Simulation summary

At the r2SCAN+rVV10 level, the reaction HfCp(NMe2)3 → Hf(C5H5)(NMe2)2* + NMe2* (HfCp(NMe2)3 = (cyclopentadienyl)tris(dimethylamido)hafnium) at a full inhibitor layer of pyridine (bound by pyridine → pyridine*; 2.5 per nm²) on bare (0001) face of ruthenium (surface cell area 1.57 nm²) (remark: the inhibitors move aside, over an unknown barrier) shows a transition-state Bader charge of the reacting Ru atom of 0.05 e, a transition-state Bader charge of the reacting Hf atom of 2.38 e and a transition-state Bader charge of the reacting N atom of -1.19 e.